crystal; system; method; remark; lattice thermal conductivity at 300 K (1e17 defects/cm³) [W/(m K)]; lattice thermal conductivity at 300 K (1e18 defects/cm³) [W/(m K)]; lattice thermal conductivity at 300 K (1e19 defects/cm³) [W/(m K)]; lattice thermal conductivity at 300 K (1e20 defects/cm³) [W/(m K)]
3C-SiC; substitutional Gd on the C site, defect charge +3, Gd in a relaxed off-site position, scattering by free carriers excluded; r2SCAN + T-matrix and Boltzmann transport; "this method missed its lab check on dopants that give free carriers; the defect's scattering is probably a little low; may not be converged in the phonon mesh"; 500; 467; 326; 123